First-principles data

Formula; Symmetry; Case; Functional; Density of states within about 0.4 eV of the Fermi level [states/eV per atom]
Hf2Mo3Si; P63/mmc; neutral Mo vacancy, 36-atom cell; r²SCAN+D3(BJ); 0.704